Simulation summary

LAK on r2SCAN geometries gives an In atom (bonded to 5 O and 1 H; to 6 O without the defect; 2.19 Å from the defect) at an O vacancy holding one H (charge -1; as H on metal; the missing O was bonded to 2 In and 1 Ga; nearest metals Ga at 1.8 Å, In at 2.2 Å, In at 2.5 Å, Ga at 3.2 Å and In at 3.5 Å) in amorphous InGaZnO4 of low density (5.24 g/cm³) (remark: such values missed their lab check, which had only other elements; a learned potential made the glass; metals trap two of the electrons, and in HSE06 such forms are almost never as stable as charge +1; includes a lasting rearrangement of the glass) a quadrupole coupling constant C_Q of ¹¹⁵In of -164 MHz.